Formula, Symmetry, Case, Theory, Remark, Result
Cu10 Hf1 Y1, Pmmm, "neutral Hf on the Cu site (site 3 of 5), calculated in a cell of 24 atoms", PBEsol, -, density of states within about 0.4 eV of the Fermi level 0.557 states/eV per atom
Ag1 Pt5 Si1, P4/mmm, "substitutional Ga impurity at the Si site, 1 in every 4 substituted", HSE06, doubtful: it includes the strain energy of another functional's geometry, substitution energy 1.25 eV
211 MAX phase Ti2AlC, -, -, rVV10, -, density of states within about 0.4 eV of the Fermi level 0.420 states/eV per atom
HfTi4N4, I4/m, "(001) surface, 8.4 Å film", PBEsol, -, surface energy 1.67 J/m²
rutile germania, -, "substitutional Rh impurity at the Ge site, 1 in every 8 substituted", r²SCAN+D3(BJ)-ATM, -, net spin moment of the cell 1 μB
Mn3Fe8Si5, Pm-3m, -, PBEsol, -, largest spin moment on one atom 2.469 μB; Poisson's ratio (Hill average) 0.301; longitudinal speed of sound in a polycrystal 7.539 km/s; transverse speed of sound in a polycrystal 4.019 km/s; elastic Debye temperature 611.8 K
Ba4 O12 Sn3 Sr1, Im-3m, "neutral H at an interstitial site, calculated in a cell of 40 atoms", PBEsol, -, density of states within about 0.4 eV of the Fermi level 0.713 states/eV per atom
L12-ordered Fe3Pt, -, "substitutional Ti impurity at the Pt site, 1 in every 8 substituted", GAM, doubtful: it includes the strain energy of another functional's geometry, substitution energy 1.02 eV
WSSe, P-6m2, "Fe substituting for W (next to 6 S), 1 in 8", rev-vdW-DF2, -, substitution energy 2.60 eV
Cl6 Pu1 Rb2, P-3m1, "substitutional Bi impurity at the Pu site, 25% Bi-doped", PBEsol, -, lattice constant a 7.246 Å; lattice constant c 5.884 Å; mean distance from the doped site to its 6 nearest neighbours 2.699 Å; change in volume per atom 0.421 %
Mg1 O4 Y2, Imma, "neutral Mg monovacancy, calculated in a cell of 28 atoms", mBJ, -, net spin moment of the cell 2 μB; largest spin moment on one atom 0.488 μB
WSeO6, R-3, -, mBJ, -, electron effective mass 0.71 electron masses
Co1 Fe2 Ni3(0 1 0), Cmmm, 20.9 Å thick, WC, -, magnetic moment 1.53 μB per atom
InSbTe3, Pnma, "sheet, 1 layer", r²SCAN+D3(BJ), -, calculated smallest direct gap 1.146 eV
MnCoGe, P-62m, "(10-10) surface, 15.8 Å film", r2SCAN, -, work function 4.24 eV
Au1 Bi2 Pd3 Sb6(0001), R-3, 11.1 Å thick, r2SCAN, -, calculated band gap 0.00 eV
Cs1 F4 Tl1 Zn1, Fmm2, -, MN12-SX, -, calculated band gap 5.23 eV
CrB-type yttrium monosilicide, -, "substitutional Pt impurity at the Y site, 25% Pt-doped", WC, -, density of states within about 0.4 eV of the Fermi level 0.559 states/eV per atom
Al2 Pt1 Si1 Sr1, I4mm, "neutral native Sr interstitial, calculated in a cell of 25 atoms", HSE06, -, density of states within about 0.4 eV of the Fermi level 0.261 states/eV per atom
Al2 Ge1 Mn1, -, "slab model of the (001) surface, approximately 8 Å thick, indexed in the ordered unit cell, with Ga on the outermost Al sites", PBEsol, -, density of states within about 0.2 eV of the Fermi level 0.808 states/eV per atom; spin polarisation near the Fermi level -54.61 %; largest spin moment on one atom 2.080 μB
Ir2Cu3Al5, C2/m, "neutral Al vacancy (next to 5 Al, 4 Cu and 2 Ir), 30-atom cell, from the pure elements", HSE06, doubtful: it includes the strain energy of another functional's geometry, formation energy 2.70 eV
BaSrTl2I6, R3, -, PBEsol, -, formation energy -1.44 eV per atom
Ti4Ta4W3, C2/m, "(110) surface, 8.9 Å film", r2SCAN, -, density of states within about 0.2 eV of the Fermi level 1.169 states/eV per atom
Mn1 Ru1 Sc1 Si2, I-4m2, "neutral Mn on the Sc site, pure-element reservoirs, 25-atom supercell", PBEsol, -, formation energy 3.27 eV